Calculated properties

crystal & symmetry & system & functional & remark & ¹⁷O A-tensor eigenvalue of smallest magnitude [MHz] & ¹⁷O principal hyperfine coupling constant (middle by magnitude) [MHz] & principal component of A(¹⁷O) with the largest absolute value [MHz] & core-polarisation term of the isotropic ¹⁷O HFCC [MHz] \\
\hline
o-hafnia & Pca21, orthorhombic & La_Hf-H_i associate, charge +1, spin 1/2, about C1 symmetry, nucleus: O with 1 O at 2.07 Å, 2 Hf at 2.09 to 2.11 Å and 1 La at 2.30 Å, with the most spin & HSE06 & a lower, rearranged state exists; the electron may be partly the host's own & 25.8 & 26.7 & -233 & 74.3 \\
m-zirconium dioxide & - & N_O-Sr_Zr associate, charge +2, spin 1/2, on the O site with 3 Zr at a mean 2.09 Å, about C1 symmetry, nucleus: O with 4 Zr at 2.13 to 2.28 Å, 2.55 Å from the atom with the most spin & HSE06 & - & -6.02 & -6.08 & -15.8 & 2.33 \\
sapphire (aluminum oxide) & - & C_O-F_O associate, charge 0, spin 1/2, about C1 symmetry, nucleus: O with 4 Al at 1.84 to 1.97 Å, 2.86 Å from the atom with the most spin & HSE06 & - & -9.83 & -9.88 & -19.8 & 2.31 \\
B4 zinc oxide & - & Pd_Zn, charge -1, spin 1/2, about Cs symmetry, nucleus: O with 3 Zn at 1.90 to 1.91 Å, 2.61 Å from the atom with the most spin & HSE06 & - & -0.96 & -1.03 & -5.37 & 0.79 \\